Simulation summary

crystal & symmetry & experiment & method & result \\
\hline
cotunnite-type plumbous fluoride & - & refractive index 1.847 (at 589 nm, 9-coordinate polymorph), refractive index 1.847 (at 589 nm, cation coordination 9, mean if anisotropic) & r2SCAN shifted to the HSE06 gap & refractive index at 589 nm (along a) 1.90; refractive index at 589 nm (along b) 1.90; refractive index at 589 nm (along c) 1.89 \\
monoclinic NiCr2S4 & C2/m, no. 12 & - & r2SCAN shifted to the HSE06 gap & refractive index at 589 nm (along b) 3.47; refractive index at 589 nm (at 56° from c) 3.98; refractive index at 589 nm (at 29° from a) 4.18 \\
triclinic NH4(C2HO4)(C2H2O4)·2H2O & P-1, no. 2 & - & r2SCAN+rVV10 shifted to the HSE06 gap & refractive index at 589 nm (at 29° from a) 1.48; refractive index at 589 nm (at 18° from c) 1.59; refractive index at 589 nm (at 40° from b) 1.67 \\
rhombohedral ReBr3 (trirhenium nonabromide) & R-3m, no. 166 & - & r2SCAN+rVV10 shifted to the HSE06 gap & refractive index at 589 nm (across c) 2.21; refractive index at 589 nm (along c) 2.91 \\
Na3Cr3MoO8 & C2/m & - & r2SCAN+U shifted to the HSE06 gap & refractive index at 589 nm (nearly perpendicular to the ab plane) 1.98; refractive index at 589 nm (at 4° from a) 2.28; refractive index at 589 nm (along b) 2.29 \\
tetragonal CsRb2ZnCl5 & I4/mcm, no. 140 & - & r2SCAN+rVV10 shifted to the HSE06 gap & refractive index at 589 nm (across c) 1.66; refractive index at 589 nm (along c) 1.67 \\
triclinic CsOsHBr6 & P-1, no. 2 & - & r2SCAN+rVV10 shifted to the HSE06 gap & refractive index at 589 nm (at 36° from b) 2.11; refractive index at 589 nm (at 26° from a) 2.35; refractive index at 589 nm (at 10° from c) 2.76 \\
RbAgZrSe3 & P21/m & - & r2SCAN+rVV10 shifted to the HSE06 gap & refractive index at 589 nm (at 19° from a) 2.78; refractive index at 589 nm (at 40° from c) 3.17; refractive index at 589 nm (along b) 3.53 \\
triclinic Ag2PdAlF6 & P-1, no. 2 & - & r2SCAN shifted to the HSE06 gap & refractive index at 589 nm (at 46° from b) 1.77; refractive index at 589 nm (at 43° from a) 1.83; refractive index at 589 nm (at 10° from c) 2.13 \\
C18H17Cl2NO5 & P1 & - & r2SCAN+rVV10 shifted to the HSE06 gap & refractive index at 589 nm (at 50° from a) 1.67; refractive index at 589 nm (at 49° from a) 1.78; refractive index at 589 nm (at 34° from b) 1.92 \\
tetragonal CdBeO2 & I-42d, no. 122 & - & r2SCAN shifted to the HSE06 gap & refractive index at 589 nm (across c) 2.06; refractive index at 589 nm (along c) 2.03 \\
chalcopyrite MgSiN2 & I-42d & - & r2SCAN shifted to the HSE06 gap & refractive index at 589 nm (across c) 2.01; refractive index at 589 nm (along c) 2.07 \\
trigonal BaNbAsO6 & P312, no. 149 & - & r2SCAN shifted to the HSE06 gap & refractive index at 589 nm (across c) 2.01; refractive index at 589 nm (along c) 1.90 \\
Zn2NiSeO6 & C2/c & - & r2SCAN+U shifted to the HSE06 gap & refractive index at 589 nm (along a) 2.03; refractive index at 589 nm (along b) 2.07; refractive index at 589 nm (perpendicular to the ab plane) 2.07 \\
tetragonal NaAlPo2 & I4/mcm, no. 140 & - & r2SCAN shifted to the HSE06 gap with spin–orbit coupling & refractive index at 589 nm (across c) 3.68; refractive index at 589 nm (along c) 4.48 \\
Mg6CoMnO8 & P4/mmm & - & r2SCAN+U shifted to the HSE06 gap & refractive index at 589 nm (across c) 1.82; refractive index at 589 nm (along c) 1.84 \\
Cs3K(TeO3)2 & P-3m1 & - & r2SCAN+rVV10 shifted to the HSE06 gap & refractive index at 589 nm (across c) 1.81; refractive index at 589 nm (along c) 1.73 \\
triclinic C10H8N8 & P-1, no. 2 & - & r2SCAN+rVV10 shifted to the HSE06 gap & refractive index at 589 nm (at 9° from b) 1.57; refractive index at 589 nm (at 11° from a) 2.05; refractive index at 589 nm (nearly perpendicular to the ab plane) 2.37 \\
tetragonal RbPaSeS2 & P4/mmm, no. 123 & - & r2SCAN+rVV10 shifted to the HSE06 gap & refractive index at 589 nm (across c) 3.67; refractive index at 589 nm (along c) 3.41 \\
monoclinic KBiCl4 & C2/c, no. 15 & - & r2SCAN shifted to the HSE06 gap with spin–orbit coupling & refractive index at 589 nm (at 33° from a) 1.91; refractive index at 589 nm (along b) 1.96; refractive index at 589 nm (at 54° from c) 1.96 \\
monoclinic Rb3MnSc2S6 & C2/m, no. 12 & - & r2SCAN shifted to the HSE06 gap & refractive index at 589 nm (at 16° from c) 2.32; refractive index at 589 nm (at 34° from a) 2.65; refractive index at 589 nm (along b) 3.08 \\
monoclinic CaVF7 & P21/m, no. 11 & - & r2SCAN shifted to the HSE06 gap & refractive index at 589 nm (along b) 1.72; refractive index at 589 nm (nearly perpendicular to the bc plane) 1.74; refractive index at 589 nm (at 9° from c) 1.78 \\
monoclinic C7HClKNO4 & P21/c, no. 14 & - & r2SCAN+rVV10 shifted to the HSE06 gap & refractive index at 589 nm (at 24° from c) 1.62; refractive index at 589 nm (at 35° from a) 2.23; refractive index at 589 nm (along b) 2.25 \\
trigonal Rb3Sb2Br9 & P-3m1, no. 164 & - & r2SCAN+rVV10 shifted to the HSE06 gap & refractive index at 589 nm (across c) 2.45; refractive index at 589 nm (along c) 2.48 \\
rhombohedral GeSb2Te4 (GST-124) & R3m, no. 160 & GeSb2Te4 (amorphous): refractive index 4.1 (film, at 650 nm); GeSb2Te4 (rock salt, Fm-3m): refractive index 3.6 (film, at 650 nm, metastable crystalline) & r2SCAN+rVV10 shifted to the HSE06 gap & refractive index at 589 nm (across c) 4.72; refractive index at 589 nm (along c) 6.35 \\
tetragonal Nd2Zr2O5S2 & I4/mmm, no. 139 & - & r2SCAN shifted to the HSE06 gap & refractive index at 589 nm (across c) 2.28; refractive index at 589 nm (along c) 2.27 \\
orthorhombic ordered Cs0.5Na0.5AcO2 & Cmcm, no. 63 & - & r2SCAN shifted to the HSE06 gap & refractive index at 589 nm (along a) 1.91; refractive index at 589 nm (along b) 1.92; refractive index at 589 nm (along c) 1.90 \\
Tl2MgCdBr6 & R-3 & - & r2SCAN+rVV10 shifted to the HSE06 gap & refractive index at 589 nm (across c) 2.14; refractive index at 589 nm (along c) 2.10 \\
K2TlTaO4 & Fmm2 & - & r2SCAN shifted to the HSE06 gap & refractive index at 589 nm (along a) 1.90; refractive index at 589 nm (along b) 1.85; refractive index at 589 nm (along c) 1.81 \\
orthorhombic TeO3 (tellurium(VI) oxide) & Pna21, no. 33 & - & r2SCAN shifted to the HSE06 gap & refractive index at 589 nm (along a) 2.12; refractive index at 589 nm (along b) 2.08; refractive index at 589 nm (along c) 2.06 \\
monoclinic K3TlTh2S6 & C2/m, no. 12 & - & r2SCAN+rVV10 shifted to the HSE06 gap & refractive index at 589 nm (at 33° from c) 2.25; refractive index at 589 nm (along b) 2.42; refractive index at 589 nm (at 46° from a) 2.51 \\
rhombohedral KMg4As3 & R-3m, no. 166 & - & r2SCAN+rVV10 shifted to the HSE06 gap & refractive index at 589 nm (across c) 2.93; refractive index at 589 nm (along c) 3.06 \\